Computed values

dried amorphous SiO2, with strained, exposed Si and 1.4 free OH per nm², reaction O-H* + WF6 → O-WF5* + HF (first ligand exchange), simulation cell of area 1.45 nm²
functional: transition-state theory on RPBE//r²SCAN+rVV10
remark: r2SCAN+rVV10 missed its lab check on barriers; one patch of a glass that a learned potential made
log10 of the rate of crossing the barrier in s⁻¹ (from the gas at 1 Torr, per free site, 100 °C): -17.1
log10 of the rate of crossing the barrier in s⁻¹ (from the gas at 1 Torr, per free site, 200 °C): -13.3
log10 of the rate of crossing the barrier in s⁻¹ (from the gas at 1 Torr, per free site, 300 °C): -10.9
log10 of the rate of crossing the barrier in s⁻¹ (from the gas at 1 Torr, per free site, 400 °C): -9.1

Sn(NMe2)4 adsorbed on bare Cu2O(111), coverage 0.81 per nm², intact
functional: r²SCAN+rVV10
deformation energy of the surface: 1.00 eV
deformation energy of the adsorbate: 2.03 eV
interaction energy of the deformed adsorbate and surface: -6.70 eV
nonlocal dispersion term of the adsorption energy: -1.05 eV

WSi2 (tungsten disilicide) (I4/mmm, tetragonal), calcium diffusion via vacancies, occupying the Si lattice site, associated with a missing Si atom
functional: DFT (r2SCAN)
remark: not checked against measurements; may not be converged with the cell's size
solute-vacancy binding energy (positive if they attract): 0.89 eV

substitutional N on the Si sublattice with added H, close to the interface of SiO2 on Si(001) (model 2), distance from interface 1 into the amorphous SiO2: 0.8 Å
functional: hybrid DFT (HSE06)
remark: one site in one model; a metastable level; includes a wider rearrangement of the stack; its rebonding leaves an atom further out short of a bond; its depth differs with its charge; this method missed its lab check
transition level above valence band of Si (+2/+1): 0.08 eV

In-Zn-O in the amorphous phase (In:Zn at. ratio 2:1), O atom (bonded to 4 In at 2.11 to 2.30 Å), quenched sample no. 4, free of defects
functional: LAK on r²SCAN geometries
remark: such values missed their lab check; a learned potential made the glass
quadrupole coupling C_Q of ¹⁷O: 4.02 MHz

near-interface O interstitial at Al2SiO5 on GaN(0001), 5.4 Å into the GaN from interface 2, the N face, (000-1), of GaN against Al2SiO5, bonded to 4 Ga at charge +2, bonded to 3 Ga at charge -2
functional: hybrid DFT (HSE06)
remark: one site in one model; shallow levels aren't counted; includes a wider rearrangement of the stack; the defect moves or rebonds away from this site
stable charge with the Fermi level at the VBM of GaN: 2 e
stable charge with the Fermi level at the CBM of GaN: -2 e

chlorinated α-Al2O3(0001), with 5.1 terminal Cl and 5.1 bridging OH per nm², reaction O-H* + TiCl4 → O-TiCl3* + HCl (first ligand exchange), 1.37 nm² cell
functional: transition-state theory on rev-vdW-DF2//r²SCAN+rVV10
remark: r2SCAN+rVV10 missed its lab check on barriers
log10 of the rate of crossing the barrier in s⁻¹ (from the gas at 1 Torr, per free site, 100 °C): -19.9
log10 of the rate of crossing the barrier in s⁻¹ (from the gas at 1 Torr, per free site, 200 °C): -15.2
log10 of the rate of crossing the barrier in s⁻¹ (from the gas at 1 Torr, per free site, 300 °C): -12.0
log10 of the rate of crossing the barrier in s⁻¹ (from the gas at 1 Torr, per free site, 400 °C): -9.8
log10 of the rate constant of crossing the barrier in s⁻¹ (from the adsorbed state, 100 °C): -11.4
log10 of the rate constant of crossing the barrier in s⁻¹ (from the adsorbed state, 200 °C): -6.1

a-Si3N4 surface at coverages of 4.3 nm⁻² for NH2 and 4.3 nm⁻² for NH, Si atom (in a molecule with no bond to the surface; bonded to N and 3 C; one of 2 alike) of intact adsorbed SiMe3(NHSiMe3), adsorbate coverage of 0.86 per nm²
functional: HSE06 ΔSCF on r²SCAN+rVV10 geometries
remark: not checked against measurements; one small patch, and a learned potential made the glass; the surface is metastable, as it has a lower form
core-level Si 2p3/2 binding-energy shift (relative to Si bonded to N and 3 C in gaseous SiMe3(NHSiMe3)): -1.50 eV